{"compound": "single Cu adatom on a pseudomorphic Pd monolayer on Cu(111)", "method": "r2SCAN+rVV10", "remark": "the adatom is metastable, as it's lower once it enters or rearranges the surface; the adatom is partly embedded, or the surface buckles under it; the added element's arrangement is assumed", "adatom–Pd bond length (shortest) at the most stable site [Å]": 2.51, "height h at the preferred adsorption site, above the top atom of the clean surface [Å]": 2.17, "Bader charge at the lowest-energy site [e]": 0.21, "unsigned Hirshfeld spin moment of the adatom in its ground-state adsorption site [Bohr magnetons]": 0.00}